DFT results

At the ωB97X-D3(BJ) level, the transition state of the gas-phase ligand exchange SnCl4 + SiH3N(CH3)2 → Sn(N(CH3)2)Cl3 + SiH3Cl (singlet path) shows a bond-forming Si···Cl distance of 2.30 angstrom and a MBO(Si···Cl) for the bond being formed of 0.69.